Computed values

At the DFT-r2SCAN level, MnGe₂ (C2/m) shows a largest magnetic moment from the spin density integrated over an atomic sphere of 2.95 μB.

At the DFT-r2SCAN level, SrCrZr₂N₄ (Cmcm) shows a largest magnetic moment from the spin density integrated over an atomic sphere of 1.71 μB.

At the r2SCAN+U level, CuAs₂O₆ (C2/c) shows a largest magnetic moment from the spin density integrated over an atomic sphere of 0.77 μB.

According to DFT-r2SCAN, Gd₂CuO₄ (Cmce) has a largest magnetic moment from the spin density integrated over an atomic sphere of 6.84 μB, an average spin splitting in the highest 1 eV of occupied states of 0.007 eV, an average spin splitting in the lowest 1 eV of unoccupied states of 0.003 eV and an energy difference E_non-AM − EAM between the most stable non-altermagnetic and altermagnetic orders of 1.7 meV per magnetic atom.

At the r2SCAN+U+rVV10 level, Cs₂AgCrI₆ (Fm3̄m) shows a largest magnetic moment from the spin density integrated over an atomic sphere of 3.34 μB.

At the DFT-r2SCAN level, GdYO₃ (Pnma) shows a largest magnetic moment from the spin density integrated over an atomic sphere of 6.85 μB and an energy difference E_non-AM − EAM between the most stable non-altermagnetic and altermagnetic orders of -0.4 meV per magnetic atom.

According to DFT-r2SCAN, YFe2Al9 (I41/amd) has a largest magnetic moment from the spin density integrated over an atomic sphere of 1.22 μB and an energy difference E_non-AM − EAM between the most stable non-altermagnetic and altermagnetic orders of -6.5 meV per magnetic atom.

At the DFT-r2SCAN level, Li₂IrO₄ (C2/m) shows a largest magnetic moment from the spin density integrated over an atomic sphere of 0.34 μB.

At the DFT-r2SCAN level, Sc5TiAl3 (P63/mcm) shows a largest magnetic moment from the spin density integrated over an atomic sphere of 1.37 μB and an energy difference E_non-AM − EAM between the most stable non-altermagnetic and altermagnetic orders of -14 meV per magnetic atom.

At the r2SCAN+U level, CrZrNbO₆ (P4₂nm) shows a largest magnetic moment from the spin density integrated over an atomic sphere of 2.44 μB and an energy difference E_non-AM − EAM between the most stable non-altermagnetic and altermagnetic orders of -0.9 meV per magnetic atom.

According to DFT-r2SCAN, CaFe₆Ge₆ (P6/mmm) has a largest magnetic moment from the spin density integrated over an atomic sphere of 2.55 μB and an energy difference E_non-AM − EAM between the most stable non-altermagnetic and altermagnetic orders of -305 meV per magnetic atom.

According to r2SCAN+U, MgMnF₄ (C2/c) has a largest magnetic moment from the spin density integrated over an atomic sphere of 4.28 μB.

At the DFT-r2SCAN level, MgCo₃Ru₃P₄ (P6̄m2) shows a largest magnetic moment from the spin density integrated over an atomic sphere of 0.63 μB.

According to r2SCAN+rVV10, NaTl₃Np₂Te₆ (C2/m) has a largest magnetic moment from the spin density integrated over an atomic sphere of 3.35 μB.

According to DFT-r2SCAN, NaNiH₃ (Pm3̄m) has a largest magnetic moment from the spin density integrated over an atomic sphere of 0.84 μB.

According to DFT-r2SCAN, ScMn₂B₂ (I4/mmm) has a largest magnetic moment from the spin density integrated over an atomic sphere of 2.44 μB.

According to DFT-r2SCAN, Sc₂Hf₃Fe₂ (C2/m) has a largest magnetic moment from the spin density integrated over an atomic sphere of 1.33 μB.

According to DFT-r2SCAN, Fe₂AuAl₃ (P4/mmm) has a largest magnetic moment from the spin density integrated over an atomic sphere of 1.65 μB.

According to r2SCAN+U, V₂O₃F₃ (P1) has a largest magnetic moment from the spin density integrated over an atomic sphere of 0.79 μB.

At the r2SCAN+rVV10 level, K3Ca2UTe6 (C2/m) shows a largest magnetic moment from the spin density integrated over an atomic sphere of 1.70 μB.

According to r2SCAN+rVV10, K₂NpTe₃ (C2/m) has a largest magnetic moment from the spin density integrated over an atomic sphere of 3.30 μB.

According to r2SCAN+U+rVV10, AgCoF6 (P-1) has a largest magnetic moment from the spin density integrated over an atomic sphere of 2.97 μB.

According to DFT-r2SCAN, Ti₂Fe₂Pt₂GaAl (P4̄m2) has a largest magnetic moment from the spin density integrated over an atomic sphere of 2.09 μB and an energy difference E_non-AM − EAM between the most stable non-altermagnetic and altermagnetic orders of -3.9 meV per magnetic atom.

At the DFT-r2SCAN level, ScZr3Sn2 (P-4m2) shows a largest magnetic moment from the spin density integrated over an atomic sphere of 0.61 μB.

At the DFT-r2SCAN level, Li2CePuSe4 (P2/m) shows a largest magnetic moment from the spin density integrated over an atomic sphere of 4.83 μB.

At the DFT-r2SCAN level, Ba₂CrH₇ (C2/c) shows a largest magnetic moment from the spin density integrated over an atomic sphere of 2.09 μB and an energy difference E_non-AM − EAM between the most stable non-altermagnetic and altermagnetic orders of -0.4 meV per magnetic atom.

At the r2SCAN+U level, Mn₆O₇F₅ (C2) shows a largest magnetic moment from the spin density integrated over an atomic sphere of 3.37 μB.

At the DFT-r2SCAN level, Mg2MnPd5 (Pbam) shows a largest magnetic moment from the spin density integrated over an atomic sphere of 4.12 μB, an average spin splitting in the highest 1 eV of occupied states of 0.036 eV, an average spin splitting in the lowest 1 eV of unoccupied states of 0.084 eV, a highest degree of spin polarisation of an electric current of 9 % and an energy difference E_non-AM − EAM between the most stable non-altermagnetic and altermagnetic orders of 6.2 meV per magnetic atom.

According to r2SCAN+U, CsK2Fe3(P2O7)2Cl (P-1) has a largest magnetic moment from the spin density integrated over an atomic sphere of 3.47 μB.

According to DFT-r2SCAN, VRh (Cmmm) has a largest magnetic moment from the spin density integrated over an atomic sphere of 0.81 μB.

According to DFT-r2SCAN, Fr₂RbCuF₆ (Fm3̄m) has a largest magnetic moment from the spin density integrated over an atomic sphere of 1.22 μB.

According to r2SCAN+U, Bi₃WO₇ (C2) has a largest magnetic moment from the spin density integrated over an atomic sphere of 0.38 μB and an energy difference E_non-AM − EAM between the most stable non-altermagnetic and altermagnetic orders of -20 meV per magnetic atom.